* full-Heusler VCo2Ga, Ni_{Co}, 1 in 16: r2SCAN meta-GGA near-Fermi-level density of states (DOS, window half-width ≈ 0.4 eV) 0.344 states/eV per atom, spin polarization near the Fermi level 76.42 %, total magnetic moment per cell 17 μB, maximum site-projected spin moment 1.179 μB
* rhombohedral PbHfO3 (lead hafnate) (R-3), (10-11) surface, 13.9 Å film: DFT (PBEsol) surface energy 0.92 J/m²
* (010)-oriented monoclinic LuYO4 surface (Cm), 9.1 Å film: TM (remark: doubtful: the run may have ended in a false, metastable or unconverged electronic or spin state) computed smallest direct gap 1.631 eV
* (110)-oriented cubic V2CrMn surface (Fm-3m), 4.0 Å film: HSE06 hybrid DFT computed bandgap energy 0.00 eV
* antifluorite magnesium plumbide, Ag_{Mg}, 1 in 16: r2SCAN meta-GGA cell parameter a 6.813 Å, average bond length at the dopant site (4 nearest neighbors) 2.973 Å, ΔV_atom/V_atom -0.307 %
* (10-10)-oriented trigonal Li3PrSb2 surface (P-3m1), 3.9 Å film: DFT (PBEsol) magnetic moment 0.35 μB/atom
* hexagonal ordered VW0.5Mo0.5S4 (P-6m2), Mo_{V}[0], 36-atom cell, from the pure elements: HSE06+D3(BJ) (remark: doubtful: it includes the strain energy of another functional's geometry) defect formation energy 0.71 eV
* A15 triniobium aluminide, Ag_{Al}, 1 in 8: DFT (PBEsol) ΔE_sub 1.25 eV
* ScAu5 (P-62m), (10-10) surface, 4.3 Å film: DFT (PBEsol) surface energy 1.30 J/m²
* (001)-oriented tetragonal Au2Cu surface (I4/mmm), 11.0 Å film: r2SCAN+SOC (remark: doubtful: it includes the strain energy of another functional's geometry) surface energy 0.88 J/m²
* CeCoGeH, thin film exposing the (100) face, about 10 Å thick, with La for the outermost Ce: HSE06 hybrid DFT vacuum work function 3.09 eV
* monoclinic GaAlBAs3 (Pm), Si_{Ga} (site 1 of 2), 1 in 4: DFT-LDA computed max. energy gap near EF 0.630 eV, computed occupied-unoccupied gap 0.000 eV
* CaMnRuGe2 (I-4m2), (100) surface, 6.0 Å film: r2SCAN meta-GGA vacuum work function 4.03 eV
* tetragonal Ta3Ir3RuAl (I4/mmm): DFT (PBEsol) ΔEf -0.61 eV/atom
* (010)-oriented monoclinic FeSbSe surface (P21/c), 12.1 Å film: HSE06 hybrid DFT computed bandgap energy 0.50 eV
* rhombohedral ordered Hf0.75Zr0.25Se2 (R-3m): r2SCAN+D3(BJ) mean atomic volume 25.8 Å3/atom